## Nb₅Ti [Cmmm]
r2SCAN meta-GGA results
smallest niobium–niobium separation d_min: 2.78 Å
Ti–Nb nearest-neighbor distance: 2.86 Å

## YZr2Zn6 [P6/mmm]
r2SCAN meta-GGA results
smallest zinc–zinc separation d_min: 2.43 Å
Zr–Zn nearest-neighbor distance: 2.98 Å
Y–Zn nearest-neighbor distance: 3.02 Å

## AgNi₃Zr₈ [P4/mmm]
r2SCAN meta-GGA results
Zr–Ni nearest-neighbor distance: 2.78 Å
Zr–Ag nearest-neighbor distance: 3.03 Å

## CuYRbSe₃ [P2₁/m]
r2SCAN+rVV10 results
Cu–Se nearest-neighbor distance: 2.41 Å
Y–Se nearest-neighbor distance: 2.83 Å
Rb–Se nearest-neighbor distance: 3.41 Å